Calculated properties

LDA run on SnSi₄Ge₂C in Pm, #6 (remark: doubtful: it includes the strain energy of another functional's geometry) finished: energy of mixing from SnSi6C and SnGe6C in the Pm structure = -1.083 meV/atom